DFT results

Within HSE06 ΔSCF on r²SCAN+rVV10 geometries, a surface O atom (bonded to 2 Hf, and to Hf of the adsorbate; 0.9 Å below the adsorbate-free surface's top heavy atom) beside reacted HfCp(NMe2)3 (split into C9H17HfN2 (on O) and C2H7N (with H from the slab, with no bond to the surface)) on am-HfO2 with a surface OH concentration of 6.7 per nm² (0.84 nm⁻² coverage) (remark: its lab check passed, but had no case like this; one small patch, and a learned potential made the glass; other products may be lower) is found to have an O 1s BE (vs. E_vac of the adsorbate-free surface, one-point calibration to experiment) of 534.27 eV and an O 1s relative binding energy (substrate line set to zero) of -0.08 eV. Os_i in diamond cubic silicon (No. 227) (charge 0, spin 1, about Td symmetry, nucleus: Si with 4 Si at 2.32 to 2.35 Å, 4.78 Å from the atom with the most spin, mean of 4 alike) was studied in HSE (remark: the isotropic part lacks core polarization), where its A_iso(²⁹Si) equals 5.87 MHz and its ²⁹Si anisotropic HFCC A_aniso (A∥ = A_iso + 2A_aniso) equals 0.35 MHz. scandium-doped wurtzite GaN, 16.7% of cation sites, column-ordered along the c direction (Ga40Sc8N48 periodic cell, no epitaxial constraint, relaxed lattice, free of domain walls) was studied in GGA-PBEsol (remark: not checked against measurements), where its second-order elastic constant C11 equals 302 GPa, its second-order elastic constant C12 equals 136 GPa, its second-order elastic constant C13 equals 108 GPa, its second-order elastic constant C33 equals 303 GPa and its second-order elastic constant C44 equals 81 GPa. gaseous CI2 (name: diiodomethylene) was studied in B2GP-PLYP-D3(BJ)//ωB97X-D3(BJ) (remark: not checked against measurements), where its vertical first electron affinity equals 1.87 eV, its adiabatic electron affinity EA_ad equals 2.20 eV and its anion vertical electron detachment energy (VEDE) equals 2.36 eV. Substitutional Sc on the B site at the (111) intrinsic stacking fault in boron nitride (BN) (No. 216) (charge state 0) was studied in r²SCAN, where its Bader charge of Sc at the site nearest the fault plane equals 1.80 e, its nearest-neighbour distance of Sc at the site closest to the fault plane equals 1.893 Å, its QTAIM charge of Sc at a site remote from the fault equals 1.77 e, its nearest-neighbor distance of Sc far from the fault equals 1.879 Å and its defect relaxation volume away from the fault, in the bulk-like region equals 13.6 Å^3. Within PBE0-D3(BJ), gaseous [B(OSiMe3)3]2 is found to have a μ of 0.30 D, a highest occupied molecular orbital (HOMO) energy of -7.92 eV, a calculated E_LUMO − E_HOMO of 7.55 eV, a vibrational zero-point energy of 1857.5 kJ/mol, a S°_298 of 1232 J/(mol K) and a calculated harmonic wavenumber of the strongest IR absorption band of 1390 cm^-1. gaseous SiMe(NEt2) (name: (diethylamido)(methyl)silicon) was studied in ωB97M-V without VV10//ωB97X-D3(BJ) (remark: not checked against measurements), where its static isotropic electronic polarizability α_iso equals 15.8 Å^3. the reactant complex of the gas-phase protolysis ZnCl2 + CH3OH → Zn(CH3O)Cl + HCl (singlet) was studied in PW6B95-D3(BJ)//ωB97X-D3(BJ) (remark: not checked against measurements), where its ΔH(298 K) relative to separated reactants equals -67.3 kJ/mol. Within PBEsol on HSE06 geometries, O_i in monoclinic gallium(III) oxide (charge +1, spin 1/2, about C1 symmetry, nucleus: Ga with 6 O at 1.90 to 2.03 Å, 2.0 Å from the atom with the most spin) (remark: the isotropic part lacks core polarization) is found to have a ⁶⁹Ga isotropic hyperfine coupling of -11.1 MHz and an axial hyperfine coupling constant b of ⁶⁹Ga (with A∥ = a + 2b) of 2.49 MHz. Ruddlesden-Popper Ba3Ti2O7 (stress-free, space group Fmm2) was studied in r²SCAN+rVV10 (remark: not checked against measurements), where its effective CN of Ti atoms equals 5.6, its largest deviation of Ti from its ideal lattice site equals 0.13 Å and its largest deviation of O from its ideal lattice site equals 0.10 Å. Butanal adsorbed on amorphous Al2O3 with 7.2 OH per nm² (1.11 nm² cell, gas at 10 Pa) was studied in transition-state theory on HSE06-D3(BJ)//r²SCAN+rVV10 (remark: not checked against measurements; includes a surface proton's move; one patch of a glass that a learned potential made; the slab has a lower form), where its log10 of the equilibrium fractional coverage by the intact molecule at 250 °C, ignoring reactions equals -3.6. A surface Co atom (bonded to 7 Si, and to C of the adsorbate; 0.4 Å below the adsorbate-free surface's top heavy atom) beside intact adsorbed CF2 on bare CoSi2(111) slab whose topmost trilayer is Si–Co–Si (0.91 nm⁻² coverage) was studied in r²SCAN+rVV10 (remark: at best metastable, as a reacted form is lower), where its shortest Co–Si bond equals 2.26 Å, its longest Co-Si bond distance equals 2.47 Å and its Co–C bond length to the adsorbate equals 1.97 Å. The reaction GeH4 → GeH3* + H* (opening one of the surface's Si-Ge bonds) on Si0.5Ge0.5(100)-(2×1), with one H on each dimer atom (1.22 nm² cell) was studied in HSE06-D3(BJ)//r²SCAN+rVV10 (remark: not checked against measurements; one random arrangement of the alloy), where its ΔEr for forming the adsorbed products from the non-interacting reactants equals -0.49 eV. Within harmonic transition-state theory on r²SCAN+rVV10//rev-vdW-DF2, the reaction Mo(NH3)F5* → Mo(NH3)F4* + F* on Mo/N-terminated β-Mo2N(001) (remark: the same calculation in rev-vdW-DF2 missed its lab check on barriers; may include the slab's own magnetism) is found to have a log10(k1/s⁻¹), forward step, T = 200 °C of 13.0, a log10(k1/s⁻¹), forward step, T = 300 °C of 13.1, a log10(k1/s⁻¹), forward step, T = 400 °C of 13.1 and a common logarithm of the rate constant of the back reaction in s⁻¹ per site, at 300 °C and unit coverages of -7.3. Within r²SCAN+rVV10, a 3-monolayer-thick WS2 film stacked as AbA BaB AbA (anion positions in capital letters, lowest atomic plane first) (remark: not checked against measurements) is found to have a VBM at Γ relative to the vacuum level above of -5.410 eV, a fraction of the VBM probability density in layer 1 from the bottom of 21 %, a fraction of the VBM probability density in layer 2 from the bottom of 58 %, a fraction of the VBM probability density in layer 3 from the bottom of 21 %, a conduction band edge at a fraction 0.53 of the path from Γ to K with respect to the vacuum level above the slab of -4.039 eV and a layer 1 character of the conduction-band minimum (bottom layer = 1) of 25 %. The etch step *ReCl4 + *Cl → ReCl5(g) (the Re is an adatom, and takes Cl from the terrace) on Re(0001) with a terrace Cl coverage of 5.7 nm⁻² (in-plane supercell area: 1.05 nm2) was studied in rev-vdW-DF2//r²SCAN+rVV10 (remark: not checked against measurements; a structure isn't fully relaxed), where its reaction energy with the products still adsorbed equals 0.23 eV and its reaction energy, final state the adsorbed product in its most stable form found equals -0.07 eV.